Simulation summary

hydroxylated α-Al2O3(0001), with 15.3 bridging OH per nm², surface Al atom (bonded to 5 O, and to F of the adsorbate; 0.9 Å below the adsorbate-free surface's top heavy atom) beside reacted PF5 (split into F4HOP (with OH from the slab, with no bond to the surface) and F (on Al)), coverage 0.73 per nm² by r²SCAN+rVV10 (remark: other products may be lower) → shortest Al–O bond 1.80 Å, Al-O bond length (max) 1.94 Å, Al(surface)-F(adsorbate) bond distance 1.79 Å